Formula	Symmetry	Case	Theory	Result
(211) cubic HfTaTc2 surface	Fm-3m	-	DFT (r2SCAN)	work function 3.88 eV
Lu2Mo2C3	C2/m	(10-1) surface	DFT (r2SCAN)	surface energy 2.22 J/m2
hexagonal ordered Sc1.5Al0.5N	P63/mmc	-	DFT (PBEsol)	volume 14.2 Å³/atom
cubic nickel orthotitanate (Ni2TiO4)	Fd-3m	-	r2SCAN+U	density 5.23 g/cm³; energy above competing phases 3 meV/atom
Zr5AlSn2	I4/mcm	(112) surface	DFT (PBEsol)	surface energy 1.83 J/m2
wurtz-stannite Ag2CdGeS4	-	-	hybrid DFT (HSE06)	energy of formation -0.45 eV/atom
CoIn	P6/mmm	-	DFT (r2SCAN)	energy of formation 0.01 eV/atom
monoclinic disodium hexatitanate (Na2Ti6O13)	C2/m	-	HSE06, on the structure from r2SCANh	electronic permittivity in HSE06 4.31
rhombohedral CdMnSn2O6	R3	-	r2SCAN, with HSE06's ε∞	static permittivity 12.0
rhombohedral Ho6PuO12	R-3	-	DFT (r2SCAN)	bulk modulus 155 GPa
monoclinic Mg2Ge3O8	C2/m	-	DFT (r2SCAN)	volume 10.3 Å³/atom
cubic GaSn2Bi	Fm-3m	-	r2SCAN+rVV10	energy of formation 0.24 eV/atom